First-principles data

crystal & symmetry & system & theory & unit cell dimension a [Å] & c-axis length [Å] & doped-site bond distance d$_{avg}$, averaged over the 7 nearest neighbours [Å] & per-atom volume change ΔV/V$_0$ [%] \\
\hline
SrMg2Zn2Ge2 & R-3m & Au substituting for Zn, 1 in 8 & PBEsol & 4.428 & 25.11 & 2.759 & 0.064 \\